compound	space group	system	theory	remark	result
Si0.5Ge0.5(100)-(2×1), with one Cl on each dimer atom	-	etch step (*Ge)2(*SiCl)GeCl + HCl(g) → (*Ge)2GeCl2 + *SiHCl (HCl breaking the Ge-Si dimer bond), at the Ge that starts bonded to Cl at 2.16, Ge at 2.44, Ge at 2.45 and Si at 2.47 Å, whose 2.47 Å bond breaks, 1.22 nm² cell	HSE06-D3(BJ)//r2SCAN+rVV10	not checked against measurements; one random arrangement of the alloy	initial-state adsorption energy E_ad (negative for binding) -0.18 eV; reaction energy ΔE_r (product relative to isolated reactants) 0.09 eV
cyclic CH(CH2CH3)CH2CH2CH2CH2 adsorbed on the Rh(111) surface	-	-	rev-vdW-DF2	this method missed its lab check	adsorption energy (negative values indicate binding) -0.88 eV; reaction energy of formation from gaseous CH4 and gaseous H2 3.76 eV
reaction MoO2F2* + Si* → MoO2F* + SiF* on the Mo(110) surface	-	-	harmonic transition-state theory on rev-vdW-DF2	this method missed its lab check on barriers	common logarithm of the rate constant of the forward reaction in s⁻¹ per site, at 200 °C and unit coverages 8.4; common logarithm of the rate constant of the forward reaction in s⁻¹ per site, at 300 °C and unit coverages 9.2; common logarithm of the rate constant of the forward reaction in s⁻¹ per site, at 400 °C and unit coverages 9.7; log10(k_rev/s⁻¹) at 300 °C, per site at unit coverages 4.1
amorphous Si3N4 with surface densities of 4.3 NH2 and 4.3 NH per nm²	-	reaction N-H* + MoO2Cl2 → N-MoO2Cl* + HCl at a full inhibitor layer of butyltrihydroxysilane (bound by Si(nBu)(OH)3 + NH2* → SiC4H11O3* + NH3; 3.4 per nm²), 1.16 nm² supercell	HSE06-D3(BJ)//r2SCAN+rVV10	not checked against measurements; an unconfirmed saddle; its edge-sharing tetrahedra may be unusually reactive; one patch of a glass that a learned potential made; the slab has a lower form	E_TS relative to the separated reactants 1.61 eV; activation energy from the adsorbed state 2.19 eV
gas-phase ion-pair formation e⁻ + SnH2(NMe2)2 → SnH2(NMe2)⁺ + NMe2⁻ + e⁻	-	-	PBE0-D3(BJ)//ωB97X-D3(BJ)	not checked against measurements	0 K thermochemical limit for the reaction 8.56 eV
P21/c monoclinic phase of Hf0.5Zr0.5O2 with Gd dopants on 3.12% of cation sites and Ta co-dopants on 3.12%	-	stress-free, Hf15Zr15GdTaO64 SQS supercell, one configuration	DFT (r2SCAN)	not checked against measurements	ΔE relative to the polar Pca2_1 phase -50.7 meV per formula unit
non-crystalline InGaZnO4	-	O atom (neighbours Zn at 2.02 Å (which has 4 O), In at 2.05 Å (5 O), In at 2.25 Å (5 O), In at 2.34 Å (6 O)), undefected host, quenched structure no. 5, broadening width 1 eV, energies corrected to reproduce the experimental peak in ZnO	r2SCAN with half a core hole	such values missed their lab check; a learned potential made the glass	O K-edge absorption threshold (taken at a cross-section of 0.25 Mb) 531.59 eV; O K-edge XAS intensity-weighted average energy (IWAE, 528–548 eV) 538.31 eV; O K-edge NEXAFS peak position (1st of 3) 533.3 eV; energy position of oxygen K-edge XANES peak 2 of 3 536.9 eV; energy of the 3rd of 3 absorption maxima at the oxygen K edge 542.4 eV
diamond cubic elemental silicon	Fd-3m, No. 227	N_Si–Au_Si, charge -1, spin 1/2, about Cs symmetry, nucleus: Si with 4 Si at 2.36 Å, 5.87 Å from the atom with the most spin, mean of 2 alike	hybrid DFT (HSE06)	the isotropic part lacks core polarization	²⁹Si isotropic hf coupling (A_xx + A_yy + A_zz)/3 -11.4 MHz; axial spin-dipolar term b of the ²⁹Si A-tensor (A∥ = a_iso + 2b) -1.85 MHz
amorphous HfO2 with 6.7 F per nm²	-	reaction Hf* + 4 F* + NH3(g) → Hf vacancy + HfF4(NH3)(g) at a top Hf atom (originally bonded to 5 F and 1 O), 1.19 nm² cell	ωB97M-V//r2SCAN+rVV10	not checked against measurements; one patch of a glass that a learned potential made; the surface is metastable, as it has a lower form	ΔE_rxn per atom removed (overall reaction) 3.38 eV
amorphous Ta2O5 surface bearing 4.7 OH groups per nm²	-	reaction O-H* + SiMe3(NMe2) → O-SiMe3* + HNMe2 (SiMe3(NMe2) = (dimethylamino)trimethylsilane), in-plane cell area 1.27 nm², pressure of the gas 10 Pa	transition-state theory on r2SCAN+rVV10	this method missed its lab check on sticking probabilities; a lower path may exist; one patch of a glass that a learned potential made; the slab has a lower form; with estimated vibrations	base-10 logarithm of the per-site net rate in s⁻¹ at 150 °C, assuming no competing reactions 4.4; base-10 logarithm of the per-site net rate in s⁻¹ at 250 °C, assuming no competing reactions 4.1; base-10 logarithm of the per-site net rate in s⁻¹ at 350 °C, assuming no competing reactions 3.6; base-10 logarithm of the per-site net rate in s⁻¹ at 450 °C, assuming no competing reactions 3.0
amorphous SiO2 with 4.1 F per nm²	-	etch step (*O)SiF3 + CF4(g) → *OCF3 + SiF4(g) (CF4 breaking the last Si-O back bond; once the site has reacted with 1 HF), at the Si that starts bonded to F at 1.56, F at 1.57, F at 1.57 and O at 1.61 Å, whose 1.61 Å bond breaks, 1.45 nm² cell	rev-vdW-DF2//r2SCAN+rVV10	r2SCAN+rVV10 missed its lab check on barriers; one patch of a glass that a learned potential made; one site of one small amorphous model; the surface is metastable, as it has a lower form	activation barrier relative to the adsorbed reactants 2.98 eV; TS energy relative to isolated reactants 2.85 eV; backward barrier from the surface-bound products 3.10 eV; maximum energy increase from any state to any later state along the reaction path, counting desorption 2.98 eV
RuAl(110) (clean surface)	-	surface Ru atom (bonded to H, 6 Al and 4 Ru, and to Si of the adsorbate; 0.1 Å above the adsorbate-free surface's top heavy atom; one of 2 alike) beside reacted SiH3(NiPr2) (split into C6H15NSi (on Al and Ru) and 2 × H (on Ru)), coverage 1.00 × 10¹⁴ cm⁻²	r2SCAN ΔSCF on r2SCAN+rVV10 geometries	its lab check passed, but had no case like this; its calibration, in a metal, may not carry over; other products may be lower	ruthenium 3d5/2 electron binding energy below the Fermi level after calibration against a single experimental peak 278.95 eV
OH adsorbed on hydroxylated wurtzite ZnO(10-10), with 3.0 terminal OH, 3.0 bridging OH and 3.0 H2O per nm²	-	coverage 0.75 per nm², intact	RPBE-D3//r2SCAN+rVV10	not checked against measurements; the gap nearly closes, so it's sensitive to the cell and method; at best metastable, as a reacted form is lower in r2SCAN+rVV10	E_ads (negative for stable adsorption) -0.87 eV
gas-phase dissociative electron attachment e⁻ + 2-C4F8 → CF3CFCFCF2 + F⁻	-	parent molecule: (E)-octafluoro-2-butene	r2SCAN-D4//ωB97X-D3(BJ)	not checked against measurements	0 K thermochemical limit for the reaction 1.34 eV
gaseous RhCl3⁻	-	anion of: rhodium trichloride	ωB97M-V//ωB97X-D3(BJ)	a ground state's spin is unsure	2S+1 (ground state) 4
N at the Σ7 (0001) twist grain boundary in hcp Ru	-	one solute atom per 1.33 nm²	DFT (PBEsol)	the same calculation in r2SCAN missed its lab check	E_seg at the most stable segregation site, relative to an interstitial site in bulk Ru (negative if bound) -1.51 eV
Al-doped ferroelectric HfO2 (Pca21, 12.5% cation substitution, 3.12% of O sites vacant for charge compensation) with dopants filling adjacent (001) cation planes one after another	-	Hf28Al4O62 cell at its equilibrium lattice parameters	r2SCAN+rVV10	not checked against measurements	one third of the trace of the optical dielectric tensor 4.50
SiCl2I2(a) → SiClI2(a) + Cl(a) step on the C49-TiSi2(021) slab terminated by Si (bulk cell with a < c < b)	-	-	harmonic transition-state theory on RPBE//rev-vdW-DF2	a lower path, on which other bonds change too, may exist	base-10 logarithm of the reactive sticking coefficient at 300 °C -14.1
one added water molecule (whole or as two hydroxyls) in amorphous In-Ga oxide (In:Ga = 2:1)	-	at a site beside a void where it rests at charge 0 as two hydroxyls, with O bonded to Ga at 2.00 Å, In at 2.18 Å, In at 2.24 Å, and O bonded to In at 2.27 Å, In at 2.27 Å, In at 2.39 Å	HISS	a learned potential made the glass; not checked against measurements, and a related check on crystals missed; one site in one model	energy difference ΔE (two hydroxyls minus intact molecule) -1.39 eV
gaseous RuFCl	-	name: chlorofluororuthenium	ωB97X-D3(BJ)	-	Hirshfeld charge on Ru 0.61 e; Hirshfeld charge on F -0.33 e; Hirshfeld charge on Cl -0.28 e; Hirshfeld spin density on Ru 3.53; Hirshfeld spin density on F 0.22; Hirshfeld spin density on Cl 0.25
gaseous HfMe3	-	name: trimethylhafnium	PBE0-D3(BJ)//ωB97X-D3(BJ)	not checked against measurements	first vertical ionization energy 6.55 eV; adiabatic ionization potential 6.17 eV; EA_vert 0.30 eV; adiabatic electron affinity 0.38 eV; vertical electron detachment energy of the anion 0.41 eV
MoBr2(CO)2 → MoBr2(CO) + CO (gas phase)	-	-	PBE0-D3(BJ)//ωB97X-D3(BJ)	not checked against measurements	ΔE_diss(0 K) 1.93 eV
an isolated pair of neutral N and Br atoms	-	lowest electronic state found, spin-unrestricted	scalar-relativistic r2SCAN	-	number of spin-up minus spin-down electrons with the atoms 0.45 Å apart 2; number of spin-up minus spin-down electrons with the atoms 0.5 Å apart 0.00; number of spin-up minus spin-down electrons with the atoms 0.6 Å apart 2; number of spin-up minus spin-down electrons with the atoms 0.7 Å apart 2; number of spin-up minus spin-down electrons with the atoms 0.8 Å apart 2; number of spin-up minus spin-down electrons with the atoms 0.9 Å apart 2
gas-phase reaction HN(CH3)2 + cyclo[OSiH2OSiH2OSiH2] → CH3N(CH3)SiH2OSiH2OSiH2OH	-	second reactant: a molecular model of a siloxane ring of three Si; surface modeled: silica	ωB97M-V//ωB97X-D3(BJ)	-	Eckart tunnelling correction κ for the highest-energy TS at 100 °C 1; Eckart tunnelling correction κ for the highest-energy TS at 200 °C 1; Eckart tunnelling correction κ for the highest-energy TS at 300 °C 1; Eckart tunnelling correction κ for the highest-energy TS at 400 °C 1